monoclinic K3Bi2ScTe6 (C2/m) / r2SCAN+rVV10 shifted to the HSE06 gap / long-wavelength refractive index 3.09 / electronic part of the relative permittivity (ε_el) 9.56 / index of refraction at 589 nm 4.08 / long-wavelength Δn 0.466 / birefringence at 589 nm 1.345 / direct absorption edge (α = 1 μm⁻¹) 2.31 eV
rhombohedral NaPaTe2 (R-3m) / r2SCAN+rVV10 / modulus of the Pa atomic spin moment with SO coupling 1.36 μ_B
tetragonal barium carbide (I4/mmm) / r2SCAN (remark: elastically unstable) / ρ_calc 3.86 g cm⁻³ [expt.: density 3.9 g/cm³ (X-ray density)]
cubic Y4Ru7Ge6 (Im-3m) / r2SCAN / real part of the dielectric constant at a wavelength of 633 nm 3.1 / imaginary permittivity ε″ at 633 nm 27
triclinic C4H4O2 (P-1) / r2SCAN+rVV10 / m*_h (6° off [111]) 1.6 m_e / m*_h (22° off [1−1−1]) 7.7 m_e
trigonal ScInMo2O8 (P-3m1) / r2SCAN+U / band gap pressure coefficient -278 meV/GPa / calculated slope of E_g versus the natural logarithm of volume 9.30 eV / calculated V(∂E_g^dir/∂V) 9.27 eV / bulk modulus (K) 33.4 GPa
TlCoOsO6 (P312) / HSE06 / calculated energy band gap 0.00 eV
trigonal Y2ScP3 (P-3m1) / HSE06 / calculated energy band gap 0.00 eV
tetragonal Ti3VRh12 (P4/mmm) / r2SCAN / ε_2^inter(3 eV) 28 / ε_2^inter(5 eV) 6.3
orthorhombic nickel tantalate (Pbcn) / r2SCAN+U / second-order elastic constant C11 249 GPa / second-order elastic constant C12 131 GPa / second-order elastic constant C13 132 GPa / second-order elastic constant C22 256 GPa / second-order elastic constant C23 106 GPa / second-order elastic constant C33 312 GPa
TbAu2Al2 (P4/nmm) / r2SCAN / cell volume per atom 19.5 Å³/atom
rhombohedral YZr4S8 (R-3m) / r2SCAN / bulk modulus B_0 61 GPa
tetragonal Pt2AuAl2 (P4/mbm) / r2SCAN (remark: elastically unstable) / second-order elastic constant C11 207 GPa / second-order elastic constant C12 242 GPa / second-order elastic constant C13 104 GPa / second-order elastic constant C33 378 GPa / second-order elastic constant C44 57.5 GPa / second-order elastic constant C66 63.0 GPa
YCu2Sb2O4Se2 (I4/mmm) / r2SCAN+rVV10 / modulus of the oxygen nuclear quadrupole coupling e²Qq/h 4.79 MHz / O NQR frequency ν_NQR (highest line) 1.29 MHz / principal EFG component V_zz at the Se site -3.33 ×10²¹ V/m² / Se-site field-gradient asymmetry parameter 0.00
TaMn2Al5 (I4/mmm) / r2SCAN / electronic density of states at the Fermi level N(E_F) 0.51 per eV per atom
orthorhombic La4CoInSn (Cmcm) / r2SCAN / ΔH_f -0.45 eV per atom
tetragonal Fe2Co2Ni2GaAl (P-4m2) / HSE06 / calculated energy band gap 0.00 eV
C12H8BrFO (Cc) / r2SCAN+rVV10 / mean Bader effective charge Q_B of C 0.11 e / mean Bader effective charge Q_B of H 0.09 e / mean Bader effective charge Q_B of O -1.19 e / mean Bader effective charge Q_B of Br -0.10 e / mean Bader effective charge Q_B of F -0.70 e
monoclinic Tl3YbCl6 (P2_1/c) / r2SCAN+rVV10 / thallium 6s occupation number per atom 1.9 / thallium 6s band centre (filled states only, valence band top at zero) -2.83 eV / thallium 6p occupation number per atom 0.7 / ytterbium 5d occupation number per atom 1.9 / ytterbium 4f occupation number per atom 13.1 / ytterbium 4f band centre (filled states only, valence band top at zero) -1.74 eV
orthorhombic Na2YCl5 (Cmcm) / r2SCAN+rVV10 shifted to the HSE06 gap / index of refraction for a-polarized light (589 nm) 1.60 / refractive index for 589 nm light polarised parallel to the b-axis 1.62 / refractive index along the c axis at 589 nm 1.64
Sr3YIn4 (P4/mmm) / r2SCAN / color coordinate L* 81 / CIE 1976 a* coordinate 3 / b* coordinate in CIELAB colour space -2 / colour coordinate C* (CIELAB) 3
monoclinic BiTa(P2O7)2 (P2_1/c) / r2SCAN / energy above hull (E_hull) 23 meV/atom / cohesive energy (E_coh) 5.55 eV per atom / ρ_calc 3.99 g cm⁻³ / E_form (SOC) -2.341 eV per atom
monoclinic tritin octafluoride (P2_1/c) / r2SCAN+rVV10 / second-order elastic constant C46 -5.4 GPa
Tb3Cu3Sb4 (I-43d) / r2SCAN / cell volume per atom 21.9 Å³/atom